formula & symmetry & system & functional & remark & result \\
\hline
MoCuSr₃O₆ & #15 & - & PET-OMat-S (machine-learned potential) & without LO-TO splitting & top zone-centre optical mode 632 cm-1 \\
GeSi₅ & #42 & with the lattice vectors of SnSi₅ & GW (G0W0@r²SCAN) & - & theoretical electronic band gap 0.4 eV \\
Ti₃HfC₃Si & #160 & - & MACE-MPA-0 (machine-learned potential) & - & elastic tensor component C44 112.1 GPa; Poisson's ratio from the Hill-averaged bulk and shear moduli 0.237; longitudinal acoustic velocity (polycrystalline average) 7.271 km s⁻¹; polycrystalline transverse sound velocity 4.270 km s⁻¹; Debye temperature from elastic constants 608.9 K \\
Sb₂Se₂Te & #160 & shear strain of +2.25% between the [11-20] and [1-100] directions & TASK & - & theoretical electronic band gap 0.7 eV \\
In₄AuPd₂ & #12 & - & hybrid DFT (HSE06) & without LO-TO splitting & top zone-centre optical mode 162 cm-1 \\
Ba3Au2P4 & C2/m & - & DFT (PBEsol) & - & formation energy per atom -0.9 eV/atom \\
Rh₄YSi₆ & #121 & - & hybrid DFT (HSE06) & - & density of states within about 0.4 eV of the Fermi energy 0.232 states/eV per atom \\
InNi₃Y₂Ge₄ & #115 & - & vdW-DF-cx & doubtful: it includes the strain energy of another functional's geometry & formation energy per atom -0.6 eV/atom \\
MgV3N & Pm-3m & - & PET-OMat-S (machine-learned potential) & - & bulk elastic modulus 165 GPa \\
AlCuPtRu & #216 & - & MACE-MPA-0 (machine-learned potential) & without LO-TO splitting & top zone-centre optical mode 234 cm-1 \\
Co₆Ta₇ & #166 & ε_biax = +1% in the (0001) plane & SevenNet-l3i5 (machine-learned potential) & - & atomic volume 15 Å^3/atom \\
Pt₅Ni₃Si₄ & #5 & - & DFT (r2SCAN) & - & formation energy per atom -0.6 eV/atom \\